{"compound": "gas-phase ion-pair formation e⁻ + CF3CH=CF2 → CF3CCF2⁺ (rearranged) + H⁻ + e⁻", "system": "parent molecule: 1,1,3,3,3-pentafluoropropene", "method": "CCSD(T)//ωB97X-D3(BJ)", "remark": "not checked against measurements", "thermochemical threshold energy at 0 K [eV]": 12.21}
{"compound": "gas-phase dissociative ionization e⁻ + MeSO3H → SO2(OH) + CH3⁺ + 2 e⁻", "system": "parent molecule: methanesulfonic acid", "method": "ωB97M-V//ωB97X-D3(BJ)", "remark": "not checked against measurements", "thermochemical threshold energy at 0 K [eV]": 13.05}
{"compound": "gas-phase dissociative ionization e⁻ + Zn(Me-amd) → Zn + Me-amd⁺ (rearranged) + 2 e⁻", "system": "Me-amd: N,N'-dimethylacetamidinato", "method": "PBE0-D3(BJ)//ωB97X-D3(BJ)", "remark": "not checked against measurements", "thermochemical threshold energy at 0 K [eV]": 9.36}
{"compound": "dissociative ionization of gaseous C2F into CF + C⁺ + 2 e⁻ by electron impact", "system": "parent molecule: fluoroethynyl radical", "method": "r²SCAN-D4//ωB97X-D3(BJ)", "remark": "not checked against measurements", "thermochemical threshold energy at 0 K [eV]": 17.09}